DFT results

crystal, space group, theory, remark, result
V₇Fe₁₇Ga₄Al₄, "P4/mmm, #123", DFT (r2SCAN), the magnetic order is undecided, magnetic moment 0.3 μB per atom
Fe2Ir3Sn, P-3m1, DFT (r2SCAN), -, formation energy -0.1 eV per atom
ordered In₀.₅Ga₀.₅As₀.₅P₀.₅, "I2₁2₁2₁, #24", hybrid DFT (HSE06), -, formation energy -0.4 eV per atom
Y₅Ge₂O₁₂, "C2/m, #12", DFT (r2SCAN), -, density 5.38 g/cm³; energy above competing phases 36 meV/atom; cohesive energy 6.44 eV/atom; states at Fermi level 0.44 per eV per atom